{"compound": "PbSiS2Se2", "space_group": "C2", "method": "SCAN+rVV10", "volume [Å³ per atom]": 27.1}
{"compound": "Ga2AlW6C3", "space_group": "Cm, monoclinic", "method": "HSEsol", "volume [Å³ per atom]": 12.7}
{"compound": "Ru2LaSiGeN", "space_group": "I4mm, tetragonal", "method": "HISS+SOC", "volume [Å³ per atom]": 16.3}
{"compound": "Hg4CdSe3Te2", "space_group": "Imm2, orthorhombic", "method": "SOGGA", "volume [Å³ per atom]": 30.7}
{"compound": "Ga5P3Sb2", "space_group": "Imm2, orthorhombic", "method": "PBEsol", "volume [Å³ per atom]": 23.1}
{"compound": "Ta2AgLiS6", "space_group": "R3, rhombohedral", "method": "PBEsol", "volume [Å³ per atom]": 19.0}
{"compound": "CdSiN2", "space_group": "I-42d", "method": "r²SCAN", "volume [Å³ per atom]": 11.8}
{"compound": "Ga5P2As2Sb", "space_group": "R3m, rhombohedral", "system": "under 3 GPa", "method": "r²SCANh", "volume [Å³ per atom]": 21.9}
{"compound": "Al4TaZr", "space_group": "F-43m, cubic", "method": "r²SCAN", "volume [Å³ per atom]": 16.5}
{"compound": "MgPd2Zr", "space_group": "Fm-3m, cubic", "method": "revTPSS", "volume [Å³ per atom]": 17.1}
{"compound": "ZnLaGe", "space_group": "P6/mmm, hexagonal", "method": "r²SCAN", "volume [Å³ per atom]": 23.3}
{"compound": "ScNi4Al", "space_group": "Cmmm", "method": "vdW-DF3-opt1", "volume [Å³ per atom]": 12.9}